crystal	space group	system	method	remark	result
BF₃ adsorbate on 4H-SiC(0001) with a complete Si–H termination layer	-	molecular adsorption, coverage 1.02 nm⁻²	rev-vdW-DF2//r²SCAN+rVV10	not checked against measurements	adsorption energy E_ads (negative = exothermic) -0.15 eV
the 180° domain wall on (21-30) in wurtzite AlN	-	an IDB* with a kink every 2½ cells, whose step moves those kinks, at +3% biaxial strain across the polar axis	r²SCAN+rVV10	-	lav(Al), domain interior 1.918 angstrom; lav(Al), domain wall 1.914 angstrom; Al mean bond length (moving domain wall, transition state) 1.921 angstrom
OH-terminated amorphous SiO₂ (4.1 OH nm⁻²)	-	reaction O-[C4H12NSi]* + Ti(NMe2)4 → O-Ti(NMe2)3* + [C4H12NSi]NMe2 (Ti(NMe2)4 = tetrakis(dimethylamido)titanium) at a full inhibitor layer of bis(dimethylamino)dimethylsilane (bound by SiMe2(NMe2)2 + H* → SiC4H12N* + C2H7N; 2.1 per nm²), less one molecule per cell,, lateral cell area: 1.45 nm²	r²SCAN+rVV10	an unconfirmed saddle; one patch of a glass that a learned potential made; the reference layer relaxed to a lower form; the slab has a lower form	net Bader charge of the reacting O atom at the TS -1.68 e; net Bader charge of the reacting Si atom at the TS 3.08 e; net Bader charge of the reacting Ti atom at the TS 2.05 e; net Bader charge of the reacting N atom at the TS -1.24 e
diamond cubic Si	Fd-3m	interstitial Os, net spin 1 μB at charge +1 and 2 μB at charge 0	hybrid DFT (HSE06)	such energies were too low in their lab check	vertical photoluminescence energy for electron capture at charge +1 0.77 eV; vertical photoionization energy for electron emission from charge state 0 0.81 eV; Eem for hole capture at q = 0 (vertical, if radiative) 0.33 eV; vertical optical transition energy for hole ionization at q = +1 0.37 eV
AlCl₂ + HCl abstraction channel of the gas-phase H + AlCl₃ reaction	-	-	r²SCAN-D4//ωB97X-D3(BJ)	-	ΔH_rxn at 298 K 47.9 kJ/mol
α-MoSi₂	I4/mmm	crystal structure from r2SCAN	PBEsol + Boltzmann transport with a constant mean free path	the same calculation in r2SCAN missed its lab check	ordinary Hall coefficient R0 at 295 K in a weak field parallel to a (negative for electron-like carriers) -13.4 ×10⁻¹⁰ m³/C; ordinary Hall resistivity per unit field ρH/B at 295 K for weak B along c (negative for electron-like conduction) 40.7 ×10⁻¹⁰ m³/C; ordinary Hall coefficient R0 in the weak-field limit at 295 K, averaged over directions (negative for electron-like carriers) 4.62 ×10⁻¹⁰ m³/C
amorphous Al₂O₃ with an amorphous ZrO₂ overlayer	-	O atom (bonded to 2 Al at 1.75 to 2.05 Å and 1 Zr at 2.00 Å; 2.5 Å from the defect's centre; 0.5 Å into the amorphous Al2O3 from the interface) at an O vacancy (charge 0; 0.6 Å into the amorphous ZrO2 from the interface) in a stack	HSE06 ΔSCF	atoms' shifts narrowly missed their lab check; one small model of the interface	change in the same atom's O 1s binding energy on introducing the defect -0.03 eV
monoclinic (P21/c) HfO2 with Al on 3.12% of the cation sites and Nb on 3.12% of the cation sites	-	stress-free, one quasi-random Hf30AlNbO64 cell	r²SCAN+rVV10	not checked against measurements	total energy difference with respect to the polar Pca2_1 polymorph -47.7 meV per formula unit
a-InGaZnO₄ cooled at a rate of 3 × 10¹² K/s	-	O atom (bonded to 1 In, 1 Ga and 2 Zn at 1.90 to 2.25 Å), quenched sample no. 2, free of defects	LAK on r²SCAN geometries	such values missed their lab check; a learned potential made the glass	¹⁷O quadrupolar coupling constant C_Q -2.37 MHz
β-Si3N4(0001) with 6.0 NH2 and 6.0 NH per nm²	-	etch step (*N)2Si(OH)2 + H2O(g) → (*N)Si(OH)3 + *NH (H2O breaking the Si-N back bond; once the site has reacted with 1 H2O; the site also has a dative bond to *NH2), 1.50 nm² cell	ωB97M-V//r²SCAN+rVV10	not checked against measurements; other bonds change too	ΔE_rxn (separated reactants → product) -1.44 eV; energy change of reaction from isolated reactants to product, best site found -1.64 eV
a-InGaO (In:Ga = 1:2)	-	Ga atom (bonded to 4 O; 3.19 Å from the defect) at interstitial H (charge -1; as H on metal; nearest metals In at 1.8 Å, Ga at 1.9 Å, Ga at 3.2 Å, In at 3.3 Å and Ga at 3.7 Å)	HSE06 on r²SCAN geometries	such values missed their lab check; a learned potential made the glass; usually not the lowest form at this charge	nuclear quadrupole coupling constant C_Q of ⁷¹Ga 16.1 MHz
bare Cu(111) surface	-	ordered monolayer of the thiol C6H5F9S (R-SH → RS* + ½ H2, R = 1H,1H,2H,2H-perfluorohexyl), coverage 3.04 molecules nm⁻², 1 per surface cell	rev-vdW-DF2	this kind of calculation missed its lab check; without the metal adatoms that real thiolates bind	SAM thickness (uncoated surface's top atom to molecules' top atom, H atoms excluded) 8.2 angstrom
bond scission of adsorbed CH₃NC(CH₂)NCH₂ that gives CH₃NC(CH₂)NCH* and H* on ruthenium (101̄1)	-	-	RPBE//rev-vdW-DF2	not checked against measurements	ΔrE for separately adsorbed species -0.23 eV
aluminum-doped ZrO₂ in the polar Pca2_1 phase, Al on 6.25% of cation sites with compensating V_O on 1.56% of O sites	-	film constrained in plane to the (111) net of the polar phase, biaxially strained by -1%, own lowest-energy orientation, alloy modeled by one Zr₃₀Al₂O₆₃ SQS	r²SCAN+rVV10	not checked against measurements; the best-oriented polar phase is strongly distorted	shortest cell edge in the pseudocubic setting 5.036 angstrom; middle pseudocubic lattice parameter 5.049 angstrom; longest cell edge in the pseudocubic setting 5.244 angstrom
zincblende AlP	-	point defect Mo_Al, charge state +1, 2 unpaired electrons	HSE06 (partly with r²SCAN force constants) + T-matrix	not checked against measurements; the defect's scattering is probably a little low; a weak resonance can come from the cell's size; leaves out scattering by the defect's spin or reorientation	phonon frequency at the scattering resonance 2.7 THz
the product complex of the gas-phase ligand exchange WF6 + Al(C2H5)3 → W(C2H5)F5 + Al(C2H5)2F	-	singlet	ωB97M-V//ωB97X-D3(BJ)	not checked against measurements	enthalpy relative to the separated reactants at 298 K -140.4 kJ/mol